Simulation summary

a-InGaZnO4 (cooling rate 3 K/ps), H atom (of a hydroxyl; nearest O at 0.971 and 2.18 Å; its O has Zn at 1.97 Å (which has 4 O), In at 2.12 Å (6 O)) at interstitial H (charge +1; as a hydroxyl; nearest metals Zn at 2.4 Å, In at 2.7 Å, Zn at 2.9 Å, Ga at 3.0 Å and Zn at 3.0 Å) / HSE06 on r2SCAN geometries (remark: such values missed their lab check, which had only other elements; a learned potential made the glass; includes a lasting rearrangement of the glass) / ²H NMR quadrupolar coupling parameter C_Q 0.279 MHz / electric-field-gradient (EFG) asymmetry η 0.06
In-Ga-Zn oxide (amorphous, 3:1:1 metal atomic ratio), H atom (neighbours Zn at 1.63 Å (which has 3 O), Zn at 1.75 Å (3 O); nearest O at 2.43 and 2.50 Å) at interstitial H (charge -1; as H on metal; nearest metals Zn at 1.6 Å, Zn at 1.7 Å, In at 2.6 Å, In at 2.7 Å and In at 3.5 Å) / HSE06 on r2SCAN geometries (remark: such values missed their lab check, which had only other elements; a learned potential made the glass; usually not the lowest form at this charge; includes a lasting rearrangement of the glass) / ²H NMR quadrupolar coupling parameter C_Q 0.050 MHz / electric-field-gradient (EFG) asymmetry η 0.82
In-Ga-Zn oxide (amorphous, 1:1:2 metal atomic ratio), H atom (of a hydroxyl; nearest O at 0.984 and 1.81 Å; its O has Zn at 1.93 Å (which has 4 O), Zn at 2.05 Å (5 O), Zn at 2.06 Å (4 O)) at interstitial H (charge +1; as a hydroxyl; nearest metals Zn at 2.3 Å, Zn at 2.6 Å, Zn at 2.6 Å, In at 2.7 Å and In at 2.8 Å) / DFT (r2SCAN) (remark: such values missed their lab check, which had only other elements; a learned potential made the glass) / ²H NMR quadrupolar coupling parameter C_Q 0.233 MHz / electric-field-gradient (EFG) asymmetry η 0.02
amorphous In-Ga-Zn oxide (In:Ga:Zn = 2:2:1), H atom (neighbours Ga at 1.63 Å (which has 4 O), In at 1.91 Å (5 O); nearest O at 2.32 and 2.42 Å) at interstitial H (charge -1; as H on metal; nearest metals Ga at 1.6 Å, In at 1.9 Å, Ga at 2.7 Å, Zn at 3.1 Å and Ga at 3.2 Å) / HSE06 on r2SCAN geometries (remark: such values missed their lab check, which had only other elements; a learned potential made the glass; usually not the lowest form at this charge) / ²H NMR quadrupolar coupling parameter C_Q 0.088 MHz / electric-field-gradient (EFG) asymmetry η 0.09
In-Ga-Zn oxide (amorphous, 2:1:1 metal atomic ratio), H atom (neighbours Zn at 1.54 Å (which has 3 O), Ga at 2.05 Å (5 O); nearest O at 2.33 and 2.46 Å) at interstitial H (charge -1; as H on metal; nearest metals Zn at 1.5 Å, Ga at 2.1 Å, In at 2.6 Å, In at 3.2 Å and Ga at 3.5 Å) / HSE06 on r2SCAN geometries (remark: such values missed their lab check, which had only other elements; a learned potential made the glass; usually not the lowest form at this charge) / ²H NMR quadrupolar coupling parameter C_Q 0.076 MHz / electric-field-gradient (EFG) asymmetry η 0.28
In-Ga-O in the amorphous phase (In:Ga at. ratio 1:5), H atom (neighbours Ga at 1.60 Å (which has 4 O); nearest O at 2.48 and 2.54 Å) at interstitial H (charge -1; as H on metal; nearest metals Ga at 1.6 Å, In at 2.5 Å, Ga at 3.0 Å, Ga at 3.2 Å and Ga at 3.5 Å) / DFT (r2SCAN) (remark: such values missed their lab check, which had only other elements; a learned potential made the glass; usually not the lowest form at this charge) / ²H NMR quadrupolar coupling parameter C_Q 0.063 MHz / electric-field-gradient (EFG) asymmetry η 0.25
In-Ga-O in the amorphous phase (In:Ga at. ratio 1:1), H atom (of a hydroxyl; nearest O at 0.976 and 2.07 Å; its O has In at 2.24 Å (which has 6 O), In at 2.28 Å (5 O), In at 2.29 Å (6 O)) at interstitial H (charge -1; as a hydroxyl; nearest metals In at 2.6 Å, In at 2.7 Å, Ga at 2.8 Å, In at 2.8 Å and In at 3.0 Å) / LAK on r2SCAN geometries (remark: such values missed their lab check, which had only other elements; a learned potential made the glass; the structure isn't a minimum in HSE06; metals trap two of the electrons, and in HSE06 such forms are almost never as stable as charge +1; includes a lasting rearrangement of the glass) / ²H NMR quadrupolar coupling parameter C_Q 0.265 MHz / electric-field-gradient (EFG) asymmetry η 0.03
In-Ga-Zn oxide (amorphous, 3:1:2 metal atomic ratio), H atom (neighbours Ga at 1.55 Å (which has 3 O), In at 2.35 Å (5 O); nearest O at 2.57 and 2.70 Å) at an O vacancy holding one H (charge -1; as H on metal; the missing O was bonded to 2 In and 1 Ga; nearest metals Ga at 1.8 Å, In at 2.2 Å, In at 2.4 Å, Ga at 3.4 Å and Zn at 3.5 Å) / DFT (r2SCAN) (remark: such values missed their lab check, which had only other elements; a learned potential made the glass; it may ionize in a larger cell; metals trap two of the electrons, and in HSE06 such forms are almost never as stable as charge +1) / ²H NMR quadrupolar coupling parameter C_Q 0.087 MHz / electric-field-gradient (EFG) asymmetry η 0.07
amorphous In-Ga-Zn oxide (In:Ga:Zn = 1:3:6), H atom (neighbours Zn at 1.63 Å (which has 4 O), Zn at 1.71 Å (4 O); nearest O at 2.42 and 2.54 Å) at interstitial H (charge -1; as H on metal; nearest metals Zn at 1.6 Å, Zn at 1.7 Å, Ga at 2.3 Å, Zn at 2.8 Å and In at 3.1 Å) / HSE06 on r2SCAN geometries (remark: such values missed their lab check, which had only other elements; a learned potential made the glass; usually not the lowest form at this charge) / ²H NMR quadrupolar coupling parameter C_Q 0.073 MHz / electric-field-gradient (EFG) asymmetry η 0.14
Ga2O3 (amorphous), H atom (neighbours Ga at 1.57 Å (which has 4 O); nearest O at 2.27 and 2.41 Å) at interstitial H (charge -1; as H on metal; nearest metals Ga at 1.6 Å, Ga at 2.3 Å, Ga at 2.6 Å, Ga at 2.7 Å and Ga at 3.1 Å) / HSE06 on r2SCAN geometries (remark: such values missed their lab check, which had only other elements; a learned potential made the glass; usually not the lowest form at this charge; includes a lasting rearrangement of the glass) / ²H NMR quadrupolar coupling parameter C_Q 0.072 MHz / electric-field-gradient (EFG) asymmetry η 0.18
In-Ga-Zn oxide (amorphous, 4:2:3 metal atomic ratio), H atom (of a hydroxyl; nearest O at 0.973 and 2.06 Å; its O has Zn at 2.02 Å (which has 5 O), Zn at 2.03 Å (4 O), In at 2.45 Å (6 O)) at interstitial H (charge +1; as a hydroxyl; nearest metals Zn at 2.4 Å, In at 2.5 Å, Zn at 2.5 Å, In at 2.6 Å and In at 2.6 Å) / DFT (r2SCAN) (remark: such values missed their lab check, which had only other elements; a learned potential made the glass) / ²H NMR quadrupolar coupling parameter C_Q 0.273 MHz / electric-field-gradient (EFG) asymmetry η 0.04
In-Zn-O in the amorphous phase (In:Zn at. ratio 1:5), H atom (of a hydroxyl; nearest O at 0.967 and 2.44 Å; its O has Zn at 1.96 Å (which has 4 O), Zn at 1.97 Å (4 O)) at interstitial H (charge -1; as a hydroxyl; nearest metals Zn at 2.4 Å, Zn at 2.4 Å, Zn at 2.6 Å, Zn at 2.8 Å and Zn at 2.9 Å) / DFT (r2SCAN) (remark: such values missed their lab check, which had only other elements; a learned potential made the glass; it may ionize in a larger cell; metals trap two of the electrons, and in HSE06 such forms are almost never as stable as charge +1; includes a lasting rearrangement of the glass) / ²H NMR quadrupolar coupling parameter C_Q 0.300 MHz / electric-field-gradient (EFG) asymmetry η 0.03
amorphous In-Ga-Zn oxide (In:Ga:Zn = 10:1:1), H atom (of a hydroxyl; nearest O at 1.003 and 1.62 Å; its O has Zn at 2.13 Å (which has 5 O), In at 2.20 Å (6 O), In at 2.28 Å (5 O)) at interstitial H (charge +1; as a hydroxyl; nearest metals Zn at 2.4 Å, In at 2.6 Å, Ga at 2.6 Å, In at 2.7 Å and In at 2.8 Å) / LAK on r2SCAN geometries (remark: such values missed their lab check, which had only other elements; a learned potential made the glass) / ²H NMR quadrupolar coupling parameter C_Q 0.180 MHz / electric-field-gradient (EFG) asymmetry η 0.04
In-Ga-Zn oxide (amorphous, 5:1:3 metal atomic ratio), H atom (neighbours In at 1.83 Å (which has 5 O), Zn at 1.87 Å (4 O), In at 2.27 Å (5 O); nearest O at 2.34 and 2.41 Å) at interstitial H (charge -1; as H on metal; nearest metals In at 1.8 Å, Zn at 1.9 Å, In at 2.3 Å, Ga at 2.5 Å and Zn at 3.4 Å) / HSE06 on r2SCAN geometries (remark: such values missed their lab check, which had only other elements; a learned potential made the glass; usually not the lowest form at this charge) / ²H NMR quadrupolar coupling parameter C_Q 0.033 MHz / electric-field-gradient (EFG) asymmetry η 0.64
Ga-Zn-O in the amorphous phase (Ga:Zn at. ratio 1:2), H atom (of a hydroxyl; nearest O at 0.971 and 2.26 Å; its O has Zn at 2.02 Å (which has 4 O), Zn at 2.05 Å (5 O)) at an O vacancy holding two H (charge +2; as one H on metal and a hydroxyl; the missing O was bonded to 1 Ga and 3 Zn; nearest metals Ga at 1.9 Å, Zn at 1.9 Å, Zn at 2.1 Å, Zn at 2.8 Å and Zn at 3.3 Å) / DFT (r2SCAN) (remark: such values missed their lab check, which had only other elements; a learned potential made the glass) / ²H NMR quadrupolar coupling parameter C_Q 0.286 MHz / electric-field-gradient (EFG) asymmetry η 0.01
In-Zn-O in the amorphous phase (In:Zn at. ratio 1:2), H atom (neighbours Zn at 1.68 Å (which has 3 O), Zn at 1.74 Å (4 O), In at 1.95 Å (3 O); nearest O at 2.49 and 2.65 Å) at an O vacancy holding two H (charge 0; as two H on metals; the missing O was bonded to 4 In; nearest metals In at 2.3 Å, In at 2.6 Å, In at 2.6 Å, In at 2.8 Å and Zn at 3.0 Å) / LAK on r2SCAN geometries (remark: such values missed their lab check, which had only other elements; a learned potential made the glass) / ²H NMR quadrupolar coupling parameter C_Q -0.057 MHz / electric-field-gradient (EFG) asymmetry η 0.22
In-Ga-Zn oxide (amorphous, 1:4:1 metal atomic ratio), H atom (neighbours Ga at 1.56 Å (which has 3 O); nearest O at 2.83 and 2.87 Å) at an O vacancy holding one H (charge +1; as H on metal; the missing O was bonded to 3 Ga; nearest metals Ga at 1.8 Å, Ga at 2.3 Å, Ga at 2.8 Å, Ga at 3.0 Å and Ga at 3.1 Å) / DFT (r2SCAN) (remark: such values missed their lab check, which had only other elements; a learned potential made the glass) / ²H NMR quadrupolar coupling parameter C_Q 0.074 MHz / electric-field-gradient (EFG) asymmetry η 0.06
In-Zn-O in the amorphous phase (In:Zn at. ratio 1:1), H atom (of a hydroxyl; nearest O at 0.989 and 1.71 Å; its O has In at 2.14 Å (which has 6 O), In at 2.19 Å (6 O), In at 2.39 Å (6 O)) at an O vacancy holding two H (charge +2; as one H on metal and a hydroxyl; the missing O was bonded to 4 In; nearest metals In at 2.0 Å, In at 2.1 Å, In at 2.4 Å, In at 2.6 Å and In at 3.5 Å) / HSE06 on r2SCAN geometries (remark: such values missed their lab check, which had only other elements; a learned potential made the glass) / ²H NMR quadrupolar coupling parameter C_Q 0.220 MHz / electric-field-gradient (EFG) asymmetry η 0.04